First-principles data

We ran r2SCAN with HSE06 band edges on a P atom occupying an Y lattice site (PY) in trigonal yttrium oxyfluoride (remark: the host's gap may be too narrow) and found that its charge-state transition level (0/2+) referenced to the VBM is 4.06 eV and its charge-state transition level (0/2+) under the CBM is 2.58 eV.

We ran HSE06 on a Si atom occupying a Zr lattice site (SiZr) in ordered Hf0.5Zr0.5O2 in P-1, no. 2 (an ordered alloy) (remark: the carriers may be the host's own; a charge may not be stable; the host's gap may be too narrow) and found that its charge-state transition level (2+/4+) referenced to the VBM is 0.63 eV, its charge-state transition level (2+/4+) under the CBM is 4.82 eV, its charge-state transition level (0/2+) referenced to the VBM is 1.23 eV and its charge-state transition level (0/2+) under the CBM is 4.22 eV.

When Ag on Sc's site in ScAl7N8 in Cm (an ordered alloy) is calculated with DD-RSH-CAM (remark: less sure for a partly filled d or f shell; the carriers may be the host's own; a charge may not be stable), the charge-state transition level (1+/4+) referenced to the VBM is 0.71 eV and the charge-state transition level (1+/4+) under the CBM is 5.31 eV.

We ran r2SCAN+rVV10 on H on S's site in free-standing monolayer GaS (remark: such values missed their lab check) and found that its charge-state transition level (0/1+) referenced to the VBM is 1.27 eV, its charge-state transition level (0/1+) under the CBM is 1.54 eV, its Fermi-level position of the +1/0 charge-state transition, with the vacuum level as zero is -5.23 eV, its charge-state transition level (1-/0) referenced to the VBM is 1.68 eV, its charge-state transition level (1-/0) under the CBM is 1.12 eV and its Fermi-level position of the 0/-1 charge-state transition, with the vacuum level as zero is -4.81 eV.